Simulation summary

Q: What does PBEsol ΔSCF on r2SCAN+rVV10 geometries give for an I atom (bonded to Ti, and to Ru of the surface) of intact adsorbed TiI4 on bare, unpassivated (110) RuAl (1.00 nm⁻² coverage) (remark: its lab check passed, but had no case like this; partly dissociated, with a bond stretched by over 18%; at best metastable, as a reacted form is lower)?
A: The I 3d5/2 core-level binding energy relative to E_F (calibrated against one experimental peak) is 619.58 eV.

Q: What does r2SCAN on r2SCAN+rVV10 geometries give for a freestanding Hf₀.₅Zr₀.₅O₂ membrane with (1̄01) faces and 8 cation layers, derived from the monoclinic P21/c polymorph (alternating Hf and Zr planes, 1 O per surface per 35 Å² cell replaced by 2 F each) (remark: not checked against measurements)?
A: The surface energy (mean of both faces, relative to the crystal and free HF and H2O at 0 K) is 0.2 J m⁻², the energy above the monoclinic bulk (space group P21/c), with HF and H₂O referenced to the free molecules at 0 K is 66.2 meV per cation, the total-energy change per oxygen atom of the bare film replaced by 2 F, with uptake of HF and release of H₂O (exothermic if negative) is -2.811 eV and the abs(E_vac(top face) − E_vac(bottom face)) is 0.00 eV.

Task: estimate the GGA-PBEsol result for wurtzite-type GaN with boron substituted on 8.33% of the cation sites ((0001) film, equibiaxial strain -1%, one SQS realization, cell contents Ga₄₄B₄N₄₈) (remark: not checked against measurements).
Answer: κ_⊥ (static, perpendicular to c, fixed strain) 9.93 and static relative permittivity ε_r along c at constant strain 11.36

Task: estimate the r2SCAN+rVV10 result for one H2O molecule in amorphous SiOₓ with x = 1.5 (modelled as Si44O66) (at one cell's bottleneck, in a ring of 8 Si and 6 O atoms, centred 2.11 Å from the nearest atom of the undisturbed glass, closest contact H to O 1.64 Å) (remark: the glass is a bond-switching model).
Answer: diffusion jump length λ 3.0 angstrom, maximum net displacement of a glass atom in the jump over the barrier 0.6 angstrom, single-hop migration barrier from the shallower site (coarser settings) 0.48 eV and barrier height of that single hop above the lower of its two minima, at coarser numerical settings 0.94 eV

Q: What does r2SCAN-D4//PBE0-D3(BJ) give for the gas-phase reaction Rh(iPr-amd)(chd) → Rh(iPr-amd) + chd (chd: 1,3-cyclohexadiene, iPr-amd: N,N'-diisopropylacetamidinato) (remark: not checked against measurements; a ground state's spin is unsure)?
A: The bond dissociation enthalpy at 298 K is 337.4 kJ/mol.

Task: estimate the CCSD(T) with measured sublimation enthalpies and rev-vdW-DF2's formation energy of the solid result for Ni(PF₃)₄(g) + 2 SiH₃Cl(g) → NiSi₂(s) + 4 PF₃(g) + 2 H₂(g) + 2 HCl(g).
Answer: reaction enthalpy at 298 K 1.74 eV

Q: What does G₀W₀@r2SCAN + r2SCAN relaxation energies give for the Pt_Ti defect in rutile (TiO₂) (remark: spin-orbit coupling matters here, and is left out; less sure for a partly filled d or f shell; a charge may not be stable; the host's gap is unsure; not converged with the cell's size; not checked against measurements)?
A: The trap level E_t − E_v (+/0) is 0.37 eV and the trap level E_t − E_v (0/−) is 2.74 eV.

Q: What does rev-vdW-DF2 give for the reaction RhCp(CO)2* + O* → RhCp(CO)* + CO2* on Rh(111) precovered with 5.1 O per nm² (A = 1.57 nm²) (remark: the barrier may be too high, as the path starts above the reactants' lowest state)?
A: The transition-state Rh–C bond length for the bond being broken is 2.00 angstrom, the length of the forming C-O bond in the transition state is 1.72 angstrom, the ν_imag of the transition state (magnitude, slab frozen) is 314 1/cm, the net atomic Bader charges summed over the adsorbate in the transition state is -0.44 e and the zero-point vibrational energy correction to the forward reaction barrier is -0.03 eV.

Q: What does r2SCAN + T-matrix and Boltzmann transport give for S on O's site in wurtzite ZnO in P63mc (neutral, 1e20 defects/cm³, averaged over directions) (remark: this method missed its lab check)?
A: The 200 K lattice thermal conductivity is 61.9 W m⁻¹ K⁻¹, the 400 K lattice thermal conductivity is 28.5 W m⁻¹ K⁻¹ and the 600 K lattice thermal conductivity is 17.9 W m⁻¹ K⁻¹.

Q: What does ωB97M-V//ωB97X-D3(BJ) give for the gas-phase EI fragmentation pathway FeI₂(CO) + e⁻ → FeI(CO) + I⁺ + 2e⁻ (remark: not checked against measurements; includes a large, rough spin-orbit shift)?
A: The thermodynamic threshold (T = 0 K) is 12.57 eV.

Q: What does LAK on r2SCAN geometries give for a Ga atom (bonded to 4 O; 3.92 Å from the defect) at an O vacancy holding two H (charge 0; as two H on metals; the missing O was bonded to 3 In and 1 Zn; nearest metals In at 2.1 Å, In at 2.3 Å, Zn at 2.3 Å, In at 2.4 Å and Zn at 2.9 Å) in glassy InGaZnO₄ (remark: such values missed their lab check; a learned potential made the glass; includes a lasting rearrangement of the glass)?
A: The ⁷¹Ga C_Q is -7.5 MHz.

Task: estimate the PBEsol with a finer k-mesh on r2SCAN+rVV10 geometries result for a tetragonal P4mm BaTiO₃(001) ferroelectric capacitor with Pt(001) electrodes under short-circuit boundary conditions (13 cation planes thick, ending in TiO2, fcc Pt strained to fit the film, abrupt single-domain model) (remark: the same calculation in r2SCAN+rVV10 missed its lab check; carriers spilled into the film in r2SCAN+rVV10, so barriers and fields reflect a pinned band edge, not the interface; includes any change in the interface's bonding).
Answer: electron barrier with polarization pointing away from the electrode minus that with it pointing toward the electrode 0.41 eV